DFT results

| crystal | system | theory | remark | W 4f7/2 BE (vs. EF, one-point calibration to experiment) [eV] | W 4f7/2 core-level shift with respect to the substrate line [eV] |
|---|---|---|---|---|---|
| clean W(110) | surface W atom (bonded to H and 10 W, and to C of the adsorbate; level with the adsorbate-free surface's top heavy atom) beside intact adsorbed Hf(NEtMe)4, θ = 0.67 nm⁻² | PBEsol ΔSCF on r2SCAN+rVV10 geometries | its lab check passed, but had no case like this | 31.18 | -0.21 |